Computed values

A neutral Pb atom on Si's site in H-covered Si(001)-2×1, strained by +3.0% in its plane (2.51 nm² cell) was studied in rev-vdW-DF2//r2SCAN+rVV10 (remark: r2SCAN+rVV10 missed its lab check), where its segregation energy from the ninth atomic layer to the sixth atomic layer (negative if favourable) equals -0.02 eV.
A neutral Sn atom on Si's site in Br-passivated Si(001)-(2×1) (surface cell area 2.36 nm²) was studied in RPBE//r2SCAN+rVV10 (remark: r2SCAN+rVV10 missed its lab check), where its segregation energy from the ninth atomic layer to the sixth atomic layer (negative if favourable) equals -0.01 eV.
A neutral Ga atom on Si's site in H/Si(001)-(2×1) surface (2.36 nm² surface cell) was studied in RPBE//r2SCAN+rVV10 (remark: r2SCAN+rVV10 missed its lab check; a state is metallic, and so sensitive to the k-mesh), where its segregation energy from the ninth atomic layer to the sixth atomic layer (negative if favourable) equals -0.01 eV and its segregation energy from the ninth atomic layer to the top atomic layer, with that site's H gone to the gas as ½ H2 (negative if favourable) equals -0.37 eV.